formula; case; method; remark; result
reaction Cu(hfac)(cod)* → Cu(hfac)* + cod* on Al-terminated θ-CuAl2(001) precovered with 3.8 C2H5 per nm²; 1.83 nm² cell, cod: 1,5-cyclooctadiene, hfac: hexafluoroacetylacetonate; rev-vdW-DF2; "the surface itself rearranges; the layer rearranges into a higher form than its reference, and a lower one may exist; further bonds break past the saddle"; "TS Cu···C distance (bond cleavage) 2.73 angstrom; modulus of the imaginary harmonic frequency of the transition structure on a rigid slab 39 cm⁻¹; net Bader charge of the adsorbate at the transition state -2.49 e; ΔZPE‡ (forward) -0.03 eV"
F at the Cu(111)/Ta2N(0001) coincidence interface (trigonal Ta2N, Ta-terminated); optimal segregation site, A = 0.72 nm² per solute, coincidence lattice of 13:9 surface meshes, azimuthal rotation 13.9°, Ta2N strained by -1.2% and -1.2%; r²SCAN; an idealized interface, with no sites tried inside the Ta2N; "nearest Ta neighbor distance of the F solute 2.02 angstrom; nearest Cu neighbor distance of the F solute 2.48 angstrom; net atomic charge of the F solute (Bader) -0.80 e; Hirshfeld magnetic moment on the F solute atom 0.00 μ_B; F solute Voronoi volume 11.3 Å3"
amorphous Ga-Zn-O with Ga:Zn = 5:1; "Ga atom (bonded to 4 O; 2.32 Å from the defect) at interstitial H (charge +1; as a hydroxyl; nearest metals Ga at 2.3 Å, Zn at 2.4 Å, Zn at 2.8 Å, Ga at 3.0 Å and Ga at 3.3 Å)"; LAK on r2SCAN geometries; "such values missed their lab check; a learned potential made the glass"; ⁷¹Ga quadrupolar coupling constant C_Q 26.8 MHz
reaction IrF6* + Si* → IrF5* + SiF* on the Ir(100) surface; -; optB88-vdW//rev-vdW-DF2; this method puts whole depositions too far uphill; reaction energy with each species adsorbed separately -3.03 eV